DFT results

At the RPBE on rescaled r²SCAN geometries level, decohesion at a (111) layer of indium atoms substituting for copper in Cu (copper) (space group Fm-3m) (In areal density 6.03 nm⁻², i.e. 1 per 3 in-plane primitive cells, uncharged cell, interlayer spacing 2.06 Å at the cut) (remark: not checked against measurements) shows a relaxed work of separation W_sep (both surfaces combined) of 1.291 J/m^2.